DFT results

LAK on r²SCAN geometries gives a Zn atom (bonded to 3 O; to 4 O without the defect; 2.10 Å from the defect) at an O vacancy (charge 0; the missing O was bonded to 2 Ga and 1 Zn; nearest metals In at 2.1 Å, Zn at 2.1 Å, Ga at 2.2 Å, Ga at 2.9 Å and In at 3.2 Å) in amorphous InGaZnO4 (remark: such values missed their lab check; a learned potential made the glass) a quadrupole coupling C_Q of ⁶⁷Zn of 12.6 MHz.